Calculated properties

r²SCAN with half a core hole gives an O atom (neighbours Ga at 1.84 Å (which has 4 O), Ga at 1.97 Å (5 O), In at 2.15 Å (6 O)) in amorphous InGaZnO$_{4}$ quenched at 3 K/ps (defect-free, quenched sample 8, 1 eV broadening, energy scale calibrated to ZnO's measured peak) (remark: not checked against measurements; a learned potential made the glass) a σ$_{peak}$ (O K-edge absorption, 1st of 4 peaks) of 0.96 Mb, a σ$_{abs}$ at O K-edge peak 2 of 4 of 0.89 Mb, an O K-edge XAS peak height (absolute cross section, 3rd of 4 peaks) of 1.01 Mb and an O K-edge absorption cross section at the 4th of 4 peaks of 0.55 Mb.